* Bi2WO10Te2 (C2/c), erbium atom occupying a bismuth lattice site: r²SCAN+rVV10 with HSE06 band edges zero phonon line (electron capture at charge +1) 3.59 eV, relaxation energy (electron capture at charge +1) 1.25 eV, mean phonon energy (electron capture at charge +1) 45 meV, lower bound on the Huang Rhys factor (electron capture at charge +1) 27.4, classical barrier to nonradiative capture (electron capture at charge +1) 1.10 eV, emission peak if radiative (electron capture at charge +1) 2.34 eV
* LaSb3O9 (Cmcm), oxygen vacancy, site multiplicity 16, Wyckoff letter h, frac. coords 0.2 0.11 0.1: r²SCAN with HSE06 band edges (remark: further charges may be stable) zero phonon line (hole capture at charge 0) 2.26 eV, relaxation energy (hole capture at charge 0) 1.14 eV, mean phonon energy (hole capture at charge 0) 53 meV, lower bound on the Huang Rhys factor (hole capture at charge 0) 21.6, classical barrier to nonradiative capture (hole capture at charge 0) 0.27 eV, emission peak if radiative (hole capture at charge 0) 1.12 eV
* zinc-blende BeSe (F-43m), beryllium vacancy: r²SCAN with HSE06 band edges (remark: further charges may be stable) zero phonon line (electron capture at charge -1) 1.76 eV, relaxation energy (electron capture at charge -1) 0.29 eV, mean phonon energy (electron capture at charge -1) 59 meV, lower bound on the Huang Rhys factor (electron capture at charge -1) 5.0, classical barrier to nonradiative capture (electron capture at charge -1) 1.83 eV, emission peak if radiative (electron capture at charge -1) 1.47 eV
* Si, substitutional nickel atom: r²SCAN with HSE06 band edges (remark: further charges may be stable) zero phonon line (hole capture at charge -1) 0.82 eV, relaxation energy (hole capture at charge -1) 0.14 eV, mean phonon energy (hole capture at charge -1) 36 meV, lower bound on the Huang Rhys factor (hole capture at charge -1) 3.9, classical barrier to nonradiative capture (hole capture at charge -1) 0.81 eV, emission peak if radiative (hole capture at charge -1) 0.68 eV
* HgMg3S4 (Pmn21), native sulfur interstitial: r²SCAN with HSE06 band edges (remark: further charges may be stable) zero phonon line (hole capture at charge -2) 2.33 eV, relaxation energy (hole capture at charge -2) 0.64 eV, mean phonon energy (hole capture at charge -2) 22 meV, lower bound on the Huang Rhys factor (hole capture at charge -2) 28.6, classical barrier to nonradiative capture (hole capture at charge -2) 1.10 eV, emission peak if radiative (hole capture at charge -2) 1.68 eV
* SnGa4S7 (Pc), tin vacancy: r²SCAN with HSE06 band edges (remark: further charges may be stable) zero phonon line (electron capture at charge -1) 1.99 eV, relaxation energy (electron capture at charge -1) 0.53 eV, mean phonon energy (electron capture at charge -1) 30 meV, lower bound on the Huang Rhys factor (electron capture at charge -1) 18.0, classical barrier to nonradiative capture (electron capture at charge -1) 1.00 eV, emission peak if radiative (electron capture at charge -1) 1.46 eV
* Al2CS (P-4m2), sulfur vacancy: r²SCAN with HSE06 band edges (remark: further charges may be stable) zero phonon line (hole capture at charge +1) 0.85 eV, relaxation energy (hole capture at charge +1) 0.51 eV, mean phonon energy (hole capture at charge +1) 43 meV, lower bound on the Huang Rhys factor (hole capture at charge +1) 11.9, classical barrier to nonradiative capture (hole capture at charge +1) 0.06 eV
* BeAg2SiSe4 (I-4), antisite silicon on the beryllium sublattice: r²SCAN with HSE06 band edges zero phonon line (electron capture at charge +1) 1.54 eV, relaxation energy (electron capture at charge +1) 1.22 eV
* BaGe4O9 (P321), antimony atom occupying a germanium lattice site, Wyckoff site 6g, x = 0.15, y = 0.66, z = 0.59: r²SCAN with HSE06 band edges (remark: The perfect crystal gains by a distortion that a defect or a carrier set off in another calculation, so it is probably unstable at 0 K, and these numbers are for the undistorted form) zero phonon line (hole capture at charge -1) 3.30 eV, relaxation energy (hole capture at charge -1) 1.50 eV, mean phonon energy (hole capture at charge -1) 47 meV, classical barrier to nonradiative capture (hole capture at charge -1) 0.54 eV, emission peak if radiative (hole capture at charge -1) 1.79 eV, emission width at 300 K (hole capture at charge -1) 0.74 eV
* beta-TaON (P21/c), Ni on Ta's site: DFT-HSE06 (remark: further charges may be stable) zero phonon line (hole capture at charge -3) 1.73 eV, relaxation energy (hole capture at charge -3) 0.61 eV, mean phonon energy (hole capture at charge -3) 58 meV, lower bound on the Huang Rhys factor (hole capture at charge -3) 10.6, classical barrier to nonradiative capture (hole capture at charge -3) 0.52 eV, emission peak if radiative (hole capture at charge -3) 1.12 eV
* MoBaO4 (P21/m), hydrogen interstitial: r²SCAN with HSE06 band edges (remark: further charges may be stable) zero phonon line (hole capture at charge -1) 3.82 eV, relaxation energy (hole capture at charge -1) 2.59 eV, mean phonon energy (hole capture at charge -1) 29 meV, lower bound on the Huang Rhys factor (hole capture at charge -1) 90.7, classical barrier to nonradiative capture (hole capture at charge -1) 0.15 eV, emission peak if radiative (hole capture at charge -1) 1.23 eV
* Be2Na4K2O5 (P42/mnm), nitrogen atom occupying an oxygen lattice site, on the 8j site with fractional coordinates 0.23, 0.23, 0.36: r²SCAN with HSE06 band edges zero phonon line (hole capture at charge -1) 3.18 eV, relaxation energy (hole capture at charge -1) 0.86 eV, mean phonon energy (hole capture at charge -1) 73 meV, lower bound on the Huang Rhys factor (hole capture at charge -1) 11.7, classical barrier to nonradiative capture (hole capture at charge -1) 1.57 eV, emission peak if radiative (hole capture at charge -1) 2.32 eV